Calculated properties

| Formula | Space group | System | Theory | Remark | Formation energy [eV per atom] |
|---|---|---|---|---|---|
| ordered PbSe₀.₅S₀.₅ | P4̄m2, tetragonal | - | RPA@r2SCAN | - | -0.4 |
| ScTi₃Bi₂P₂ | P3m1, trigonal | ordered P3m1 structure with 26% unlike-atom pairs | rMS-RPBEl | doubtful: it includes the strain energy of another functional's geometry | -0.8 |
| C₂₀H₁₆Cl₄Cu₄N₄ | P1̄, triclinic | - | HSE06+D3(BJ) | - | -0.1 |
| Ni₃GeS₄ | Pc, monoclinic | - | DFT (r2SCAN) | - | -0.4 |
| Ba3Pd2Ag2 | Immm | - | PET-OMat-S (machine-learned potential) | - | -0.4 |
| ordered TiW₀.₅Mo₀.₅C₂ | C2/m, monoclinic | - | rMS-RPBEl | doubtful: it includes the strain energy of another functional's geometry | -0.5 |
| Ta₅W₄ | P3̄m1, trigonal | - | PET-OMat-S (machine-learned potential) | - | -0.1 |
| Ca2MnSbO6 | C2/m | - | r2SCAN+rVV10 | not the ground state | -2.5 |